crystal	system	functional	remark	mean ICOHP before surface modification of the Si–Ge and Si–Si backbonds that stay unbroken (surface Si that binds 1 of the added Br atoms) [eV]	modified-surface average ICOHP of uncleaved back bonds to germanium and silicon, for surface silicon bound to 1 of the introduced bromine atoms [eV]
initially bare Si0.5Ge0.5(100), with buckled dimers (p(2×2)), after adsorbing 4.9 Br per nm²	1.23 nm² cell	r2SCAN+rVV10	from a provisional projection; one random arrangement of the alloy	-5.56	-5.16